Computed values

- GaSi3C3N in Pm, (010) surface: r2SCAN (remark: may be polar) surface formation energy 2.82 J m⁻²
- CaYSi2Te6 in P-1, (2-11) surface: r2SCAN+rVV10 surface formation energy 0.40 J m⁻²
- SrPd<sub>2</sub>As<sub>2</sub> in No. 139, (112) face: PBEsol surface formation energy 0.78 J m⁻²
- LiInHfZrS<sub>6</sub> in No. 5, (001) face: r2SCAN+rVV10 surface formation energy 0.27 J m⁻²
- Sc<sub>2</sub>WC<sub>2</sub> in No. 15, (010) face: r2SCAN surface formation energy 2.04 J m⁻²
- GeSi in P21, (010) surface: r2SCAN surface formation energy 1.31 J m⁻²
- Mg4Mo6O15 in Fmm2, (113) surface: r2SCAN (remark: may be polar) surface formation energy 1.60 J m⁻²
- PbZn<sub>26</sub>Te<sub>27</sub> in No. 216, (331) face: r2SCAN+rVV10 (remark: may be polar) surface formation energy 0.50 J m⁻²
- Ba<sub>2</sub>MoO<sub>5</sub> in No. 33, (120) face: r2SCAN (remark: perhaps lowered by a distortion) surface formation energy 0.59 J m⁻²
- RhTa<sub>7</sub>Nb<sub>7</sub>ReO<sub>40</sub> in No. 1, (100) face: r2SCAN (remark: may be polar) surface formation energy 0.81 J m⁻²
- TaVO5 in C2/c, (11-1) surface: r2SCAN+U+rVV10 (remark: may be polar) surface formation energy 0.93 J m⁻²
- LaY<sub>2</sub>W<sub>2</sub>N<sub>7</sub> in No. 36, (001) face: r2SCAN surface formation energy 1.35 J m⁻²